Computed values

At the PBEsol level, rutile TiO₂ (epitaxial (001) film retaining 50% of the pseudomorphic strain on IrO₂, space group P42/mnm, indexed on the ideal rutile cell with a ≤ b, monodomain, fixed strain, T = 0 K) (remark: the same calculation in r2SCAN+rVV10 missed its lab check; functionals disagree over twofold along one direction; undoped rutile TiO2 comes out much too soft) shows a Tr(ε_static)/3 of 362, a zero-frequency dielectric constant for E ⊥ film plane of 580, a static κ along the a axis of 254, a b-axis static k value of 254 and a static dielectric tensor component εcc of 580.
At the HSE06 on r2SCAN geometries level, an O atom (bonded to 3 In and 1 Zn at 1.92 to 2.32 Å) in InGaZnO₄ in the amorphous state (quenched, defect-free, sample ID 2) (remark: such values missed their lab check; a learned potential made the glass) shows a ¹⁷O quadrupolar coupling constant C_Q of 5.08 MHz.
According to HSE06 on r2SCAN geometries, substitutional Ga on the Si site at the 90° Shockley partial dislocation in Si (silicon) [Fd3̄m, No. 227] (Burgers vector 1/6⟨112⟩, line along ⟨110⟩, glide plane (111), core structure: glide set, with the single-period reconstruction, one defect per 15.4 Å of line) (remark: not checked against measurements) has an equilibrium charge state q at the dislocation core for EF = E_VBM + Eg/2 of -1 e, a most stable charge state in the bulk with the Fermi level at mid-gap of -1 e and a charge transition level ε(0/-1) at the dislocation core, relative to the bulk VBM of 0.18 eV.
At the rev-vdW-DF2 level, N,N'-dimethyl-2,4-pentanediimine (enamine) adsorbed on bare Cu(111) (adsorbed without dissociation, 1.14/nm²) shows a shortest interfacial N-Cu bond, adsorbate N to substrate Cu of 2.20 Å.
According to ωB97M-V//ωB97X-D3(BJ), the gas-phase reaction HF + Si(OSiH3)3 → H + SiF(OSiH3)3 (second reactant: a molecular model of an E′ centre, which is a threefold Si with an unpaired electron; surface modeled: silica) has a ratio of the Eckart tunneling-corrected to the uncorrected rate constant for the highest TS at 100 °C of 1.1, a ratio of the Eckart tunneling-corrected to the uncorrected rate constant for the highest TS at 200 °C of 1.1, a ratio of the Eckart tunneling-corrected to the uncorrected rate constant for the highest TS at 300 °C of 1 and a ratio of the Eckart tunneling-corrected to the uncorrected rate constant for the highest TS at 400 °C of 1.
At the r2SCAN-D4//rev-vdW-DF2 level, solid Cu4(hmds)2(C7H16N3)2 (C7H16N3 has SMILES CCN(CC)C(=[N-])N(C)C) (molecular crystal, space group Pc, 2 formula units per primitive cell) (remark: the same calculation in rev-vdW-DF2 missed its lab check on differences between like compounds) shows a static-lattice sublimation energy of 172.0 kJ/mol, a subl. enthalpy (298 K, ΔE_static − 2RT approximation) of 167.0 kJ/mol and a DFT-D4 dispersion term in the electronic sublimation energy of 130.4 kJ/mol.
At the rev-vdW-DF2 level, the reaction Al(CH3)I2* → AlI2* + CH3* on Al-terminated Al3Ta(110) (remark: the saddle has no imaginary mode on a rigid slab) shows a length of the breaking Al-C bond in the transition state of 3.63 Å, a net Bader charge of the adsorbate at the transition state of -1.29 e and a ΔZPE‡ (forward) of -0.04 eV.
According to HSE06 on r2SCAN geometries, Ga substituting for Zn at the I1 intrinsic stacking fault on (0001) in ZnO (zinc oxide) [P6₃mc, No. 186] (charge state +1) (remark: not checked against measurements) has a dopant segregation energy at the site closest to the fault plane, taken from the side of the polar fault with the lower dopant energy, negative values meaning segregation is favored of 0.025 eV and a dopant segregation energy at the most favorable site near the fault, taken from the side of the polar fault with the lower dopant energy, negative values meaning segregation is favored of -0.005 eV.
According to rev-vdW-DF2, AlHI₂* on Al/Ir-terminated IrAl(110) (remark: this method missed its lab check; a bond is so stretched that an adsorbate may be little more than its pieces; some starts fell apart, so it may be short-lived) has an adsorption energy E_ads (negative = bound) of -3.30 eV and a formation energy (reference species: Al(s), HI(g), H₂(g)) of -4.72 eV.
At the DD-RSH-CAM level, substitutional zirconium on the germanium site in argutite (germanium dioxide) (remark: less sure for a partly filled d or f shell; the host's gap may be too wide) shows an E(0/1+) - E_VBM of 0.90 eV and an E_CBM - E(0/1+) of 4.34 eV.
According to rev-vdW-DF2, the surface reaction MoO₂Cl_ads → MoO₂_ads + Cl_ads on single-crystal Mo(111) (remark: this method puts whole depositions too far uphill) has a surface reaction energy ΔE, each adsorbate in its own cell of -0.06 eV.
According to DD-PBE0, a-In-Ga-Zn-O (In:Ga:Zn = 4:2:3) containing an O_i defect (site that forms a peroxide in charge state 0, with O–In bond lengths of 2.11 and 2.29 Å for one O and 2.17 and 2.21 Å for the other, EF at the CBM, referenced to ½O₂) (remark: a learned potential made the glass; not checked against measurements, and a related check on crystals missed; one site in one model) has a defect formation energy E^f[X^q] for q = 0 of 1.00 eV and a defect formation energy E^f[X^q] for q = -2 of -0.85 eV.